DFT results

Within DD-RSH-CAM with spin-orbit coupling, CdCa4O5 in I4/m, #87 is found to have a computed bandgap difference (lowest direct − fundamental, DD-RSH-CAM) of 0.47 eV.
CdI2-type MgI2 was studied in DD-RSH-CAM with spin-orbit coupling, where its computed bandgap difference (lowest direct − fundamental, DD-RSH-CAM) equals 0.34 eV.
Within DD-RSH-CAM with spin-orbit coupling, wurtzite ZnS is found to have a computed bandgap difference (lowest direct − fundamental, DD-RSH-CAM) of 0.00 eV.
Mg7O8H2 in P-3m1, #164 was studied in DD-RSH-CAM, where its computed bandgap difference (lowest direct − fundamental, DD-RSH-CAM) equals 0.00 eV.
CaSnN2 in R-3m was studied in DD-RSH-CAM with spin-orbit coupling, where its computed bandgap difference (lowest direct − fundamental, DD-RSH-CAM) equals 0.09 eV.
Within DD-RSH-CAM with spin-orbit coupling, AlInSiSe4 in I222, #23 is found to have a computed bandgap difference (lowest direct − fundamental, DD-RSH-CAM) of 0.30 eV.
Cs3RbH4 in Im-3m was studied in DD-RSH-CAM with spin-orbit coupling, where its computed bandgap difference (lowest direct − fundamental, DD-RSH-CAM) equals 0.00 eV.
Within DD-RSH-CAM, rhombohedral Al4C3 is found to have a computed bandgap difference (lowest direct − fundamental, DD-RSH-CAM) of 0.74 eV.
Within DD-RSH-CAM with spin-orbit coupling, beta-GaO2H is found to have a computed bandgap difference (lowest direct − fundamental, DD-RSH-CAM) of 0.00 eV.
Cd2MgI6 in P-31m, #162 was studied in DD-RSH-CAM with spin-orbit coupling, where its computed bandgap difference (lowest direct − fundamental, DD-RSH-CAM) equals 0.10 eV.
PbO2 in P-3m1, #164 was studied in DD-RSH-CAM with spin-orbit coupling, where its computed bandgap difference (lowest direct − fundamental, DD-RSH-CAM) equals 0.22 eV.
matlockite (PbClF) in P4/nmm, #129 was studied in DD-RSH-CAM with spin-orbit coupling, where its computed bandgap difference (lowest direct − fundamental, DD-RSH-CAM) equals 0.13 eV.
Within DD-RSH-CAM with spin-orbit coupling, HfNa2Br6 in R-3, #148 is found to have a computed bandgap difference (lowest direct − fundamental, DD-RSH-CAM) of 0.08 eV.
Within DD-RSH-CAM with spin-orbit coupling, Li2ZnCl4 in Fd-3m is found to have a computed bandgap difference (lowest direct − fundamental, DD-RSH-CAM) of 0.00 eV.
Within DD-RSH-CAM with spin-orbit coupling, Sr4BaO5 in I4/m, #87 is found to have a computed bandgap difference (lowest direct − fundamental, DD-RSH-CAM) of 0.00 eV.
RbGeBr3 in P21/m, #11 was studied in DD-RSH-CAM with spin-orbit coupling, where its computed bandgap difference (lowest direct − fundamental, DD-RSH-CAM) equals 0.12 eV.
Within DD-RSH-CAM with spin-orbit coupling, Ca5Sb3F in Pnma is found to have a computed bandgap difference (lowest direct − fundamental, DD-RSH-CAM) of 0.00 eV.
BiTlBrCl5 in C2/m, #12 was studied in DD-RSH-CAM with spin-orbit coupling, where its computed bandgap difference (lowest direct − fundamental, DD-RSH-CAM) equals 0.50 eV.
PbI2 in Pmmn, #59 was studied in DD-RSH-CAM with spin-orbit coupling, where its computed bandgap difference (lowest direct − fundamental, DD-RSH-CAM) equals 0.09 eV.